Computed values

PrB3O6 [C2/c] | DFT (r2SCAN) | rms atomic displacement of praseodymium per Cartesian direction at 0 K 0.031 Å | rms atomic displacement of boron per Cartesian direction at 0 K 0.051 Å | rms atomic displacement of oxygen per Cartesian direction at 0 K 0.056 Å